First-principles data

According to r2SCAN+rVV10, a CaTiO3-based perovskite alloy with 6 Nd on the Ca sublattice and 6 Al on the Ti sublattice per 8 formula units (one quasi-random supercell, relaxed to zero stress, SG Pm) (remark: not checked against measurements; 4f levels left out) has an O weight at the valence band maximum (VBM) of 0.95, a Ti contribution to the conduction band minimum of 0.83 and an O contribution to the conduction band minimum of 0.15. At the r2SCAN+rVV10 level, a (111) superlattice of rock-salt MgO and ZnO (2 and 2 cation planes in turn, stress-free, space group R-3m) (remark: not checked against measurements) shows an O weight at the valence band maximum (VBM) of 0.73, a Zn weight at the valence band maximum (VBM) of 0.27, an O contribution to the conduction band minimum of 0.46, a Zn contribution to the conduction band minimum of 0.46 and a Mg contribution to the conduction band minimum of 0.09. At the r2SCAN+rVV10 level, RP-phase Ba4Zr3O10 ((001) orientation, film under -2% biaxial strain, in Cmca (now Cmce)) (remark: not checked against measurements; the Ruddlesden-Popper cell can't hold tilts that may lower it) shows an O weight at the valence band maximum (VBM) of 0.98, a Zr contribution to the conduction band minimum of 0.90 and a Ba contribution to the conduction band minimum of 0.06. At the r2SCAN+rVV10 level, anatase TiO2 with 1 Zn for Ti and 1 W for Ti in 16 formula units (lowest arrangement found, stress-free, space group Pmm2) (remark: not checked against measurements) shows an O weight at the valence band maximum (VBM) of 0.72, a Zn weight at the valence band maximum (VBM) of 0.20, a Ti weight at the valence band maximum (VBM) of 0.08 and a Ti contribution to the conduction band minimum of 0.97.